Computed values

crystal, symmetry, method, specific heat capacity at constant volume cV (T = 298 K) [J/g·K]
ordered Mg0.2Cd0.8Se, R3m, r2SCAN+rVV10, 0.274
CaZnSbF, P4/nmm, DFT-r2SCAN, 0.383
C18H14MnN8O4, P-1, r2SCAN+rVV10, 1.16
ordered BaTe0.75Se0.25, Cmmm, r2SCAN+rVV10, 0.194
Y4N2Se2S, C2/m, DFT-r2SCAN, 0.343
Y2HfO5, Cmcm, DFT-r2SCAN, 0.361
BaSr2CaSb2O, I4mm, r2SCAN+rVV10, 0.272
RbGdW2O8, C2/c, DFT-r2SCAN, 0.307